| Crystal | Space group | System | Theory | Remark | Formation energy relative to the most stable P site in the extreme Co-rich limit, where a native defect has zero formation energy [eV] | Formation energy relative to the most stable P site in the extreme Si-rich limit, where a native defect has zero formation energy [eV] | E_f − E_f,min for P sites at mid-range chemical potentials [eV] |
|---|---|---|---|---|---|---|---|
| cubic cobalt disilicide | Fm-3m | one added atom of phosphorus, having replaced one Co by kick-out, that Co pushed off its site | DFT (r2SCAN) | not checked against measurements; a host atom left its site as it relaxed; probably only metastable against splitting into two defects | 1.41 | 1.33 | 1.18 |